film of Fm3̄m Ag (111) on C2/c CaGa₄O₇ (110) by r2SCAN+rVV10 -> shortest distance across 2.35 Å, interface dipole -0.0811 eV
β-(Al₀.₃₇₅Ga₀.₆₂₅)₂O₃/β-Ga₂O₃ heterojunction, strained to β-Al₀.₂₅In₀.₂₅Ga₁.₅O₃ (010) by a dielectric-dependent hybrid + SOC -> electron barrier from the first layer into the second -0.718 eV, calculated first layer's gap 5.65 eV, calculated second layer's gap 4.92 eV
film of Pm3̄m LaPd₃ (110) on Im3̄m Na (110), coincidence cell 4 by r2SCAN+rVV10 -> work of separation 1.65 J/m², shortest distance across 2.85 Å, contact potential 1.29 eV
CuZn3 in P63/mmc by DFT-r2SCAN -> density 8.22 g/cm³, energy above competing phases 0 meV/atom, cohesive energy 2.17 eV/atom, states at Fermi level 0.20 per eV per atom
Ba₃Sn₂O₇ in No. 139 by DFT-r2SCAN -> bulk modulus 125 GPa
P213 CoSi(111) on R3m MoS2(0001) by r2SCAN+rVV10 with HSE06 band edges (remark: this method failed a lab check: a barrier's change between two metals on one substrate) -> electron barrier 0.636 eV, hole barrier 0.775 eV
film of Pm3̄m TbHg (110) on Im3̄m Cr (110) by r2SCAN+rVV10 -> work of separation 3.11 J/m², shortest distance across 2.74 Å, contact potential -1.06 eV
InOBr on SnS2 by r2SCAN+rVV10 -> binding energy 10.3 meV/Å², spacing 3.46 Å, interface dipole -0.0181 eV
F-43m YPtSb(110) on P-3m1 HfS2(0001) by r2SCAN+rVV10 with HSE06 band edges -> valence offset (film less substrate) 1.79 eV, conduction offset (film less substrate) 0.587 eV
film of Pm3̄m MgPd (100) on I4/mcm BaTe₂ (112) by r2SCAN+rVV10 (remark: this method failed a lab check: work of separation) -> work of separation 1.62 J/m²
In₀.₁₈₇₅Al₀.₁₂₅Ga₀.₆₈₇₅As₀.₆₂₅P₀.₃₇₅/GaAs heterojunction, strained to GaAs (001) by HSE06 + SOC -> electron barrier from the first layer into the second -0.135 eV, hole barrier from the first layer into the second -0.206 eV, calculated first layer's gap 1.64 eV, calculated second layer's gap 1.30 eV
film of Fm3̄m Pd (100) on Cmcm CsCuO (110) by r2SCAN+rVV10 (remark: this method failed a lab check: work of separation) -> work of separation 0.601 J/m²
P63/mmc Zr(0001) on Fm-3m PbS(111) by r2SCAN+rVV10 (remark: this method failed a lab check: work of separation) -> work of separation 2.88 J/m²
Fm-3m Cu(111) on R-3 ScCl3(0001) by r2SCAN+rVV10 with HSE06 band edges (remark: this method failed a lab check: a barrier's change between two metals on one substrate) -> electron barrier 1.00 eV, hole barrier 4.15 eV
film of P3̄m1 CaZn₂As₂ (0001) on R3̄m SrCN₂ (011̄2) by r2SCAN+rVV10 -> work of separation 0.663 J/m², shortest distance across 2.17 Å, interface dipole 1.94 eV
film of Fm3̄m Ag (111) on R3̄m Sr₃V₂O₈ (0001) by r2SCAN+rVV10 -> shortest distance across 2.65 Å, interface dipole 2.06 eV
InGaSb (50% In)/In₀.₃₇₅Al₀.₃₇₅Ga₀.₂₅As₀.₅Sb₀.₅ heterojunction, strained to GaSb (001) by HSE06 + SOC -> electron barrier from the first layer into the second -0.0364 eV, hole barrier from the first layer into the second 0.548 eV, calculated first layer's gap 0.328 eV, calculated second layer's gap 0.839 eV
film of P3̄m1 SnS₂ (0001) on Cmcm Ca₃VN₃ (010) by r2SCAN+rVV10 -> work of separation 0.922 J/m², shortest distance across 2.87 Å, interface dipole 3.14 eV
film of P2₁/m Ta₂Se₃ (101̄) on Pca2₁ HfO₂ (100) by r2SCAN+rVV10 -> shortest distance across 2.60 Å, interface dipole -0.493 eV
film of Sm on ZnTe (110) by r2SCAN with HSE06 band edges (remark: this method failed a lab check: a barrier's change between two contacts on one III–V crystal; this method failed a lab check: a barrier's change between two nitrides or other such compounds on Si or Ge; 4f levels left out) -> electron barrier 0.835 eV, hole barrier 1.12 eV
Pm-3n W(111) on P-3m1 HfS2(0001) by r2SCAN+rVV10 -> shortest distance across 2.48 Å, interface dipole -0.976 eV
monolayer WSe2 on NbC(100) by r2SCAN+rVV10 with HSE06 band edges (remark: this method failed a lab check: a barrier's change between two contacts, against spectra) -> electron barrier 0.361 eV, hole barrier 1.39 eV
Hg₀.₁₈₇₅Zn₀.₆₈₇₅Cd₀.₁₂₅S₀.₁₈₇₅Te₀.₈₁₂₅/InAs₀.₅P₀.₁₈₇₅Sb₀.₃₁₂₅ heterojunction, strained to CdSe₀.₇₅Te₀.₂₅ (110) by HSE06 + SOC (remark: this method failed a lab check: barrier for electrons) -> electron barrier from the first layer into the second -0.694 eV
β-Ga2O3/β-AlIn0.5Ga0.5O3 on β-Al0.75In0.25GaO3(001) by a dielectric-dependent hybrid + SOC -> electron barrier from the first layer into the second 0.167 eV, calculated first layer's gap 5.04 eV, calculated second layer's gap 5.14 eV
Pnnm NiSb2(101) on Fddd RuGa2(010) by r2SCAN+rVV10 (remark: this method failed a lab check: work of separation) -> work of separation 2.28 J/m²
MgSeTe (37.5% Te)/GaSb heterojunction, strained to GaSb (110) by HSE06 + SOC -> hole barrier from the first layer into the second -1.87 eV, calculated first layer's gap 2.84 eV, calculated second layer's gap 0.593 eV
Pbca HfO₂ (010) contacted by P6₃/mmc Mg (101̄0) by r2SCAN+rVV10 with HSE06 band edges (remark: this method failed a lab check: a barrier's change between two metals on one substrate) -> electron barrier 0.657 eV, hole barrier 5.35 eV
film of Fm3̄m HoTe (100) on Cmcm TaB (010) by r2SCAN+rVV10 -> work of separation 2.40 J/m², shortest distance across 2.75 Å, contact potential -1.13 eV
film of P2₁/m Ta₂Se₃ (101̄) on C2/m Zn₂V₂O₇ (110) by r2SCAN+rVV10 -> shortest distance across 2.17 Å, interface dipole -0.516 eV
SrO (110) (rock salt type) with an AgMg (110) overlayer by r2SCAN+rVV10 with HSE06 band edges -> electron barrier 1.30 eV
film of Ia3̄ Lu₂O₃ (100) on Pmc2₁ AlInN₂ (010) [wurtzite (10-10)] by r2SCAN+rVV10 -> work of separation 1.72 J/m², shortest distance across 2.07 Å, interface dipole -1.34 eV
P4mm BaTiO₃ (110) on a F4̄3m BeS (110) substrate by r2SCAN+rVV10 with HSE06 band edges -> valence offset (film less substrate) -1.77 eV, conduction offset (film less substrate) -2.56 eV